Calculated properties

At the HSE06 hybrid DFT level, vanadium replacing silicon neighboring fluorine replacing carbon in 4H-carborundum (4H polytype, charge +1, spin 3/2, on the hexagonal site of C and the quasi-cubic site of Si, about C1 symmetry, nucleus: Si with 4 C at 1.86 to 1.89 Å, 3.12 Å from the atom with the most spin) (remark: this charge is never the stable one; a state with opposed spins is lower; the ground state is unsure) shows a Voronoi atomic spin population ρ of 0.017 electrons, a s-projected spin magnetization within the atom's PAW sphere of 0.004 electrons, a PAW-sphere p spin population of the atom of 0.005 electrons and a d-orbital spin population in the atom's PAW sphere of 0.001 electrons.
At the r2SCAN on HSE06 geometries level, the Cuᵢ-Sn_Hf complex in monoclinic hafnium dioxide (No. 14) (charge 0, spin 1/2, about C1 symmetry, nucleus: Hf with 7 O at 2.02 to 2.26 Å, 3.91 Å from the atom with the most spin) (remark: this charge is never the stable one) shows a Voronoi atomic spin population ρ of 0.013 electrons.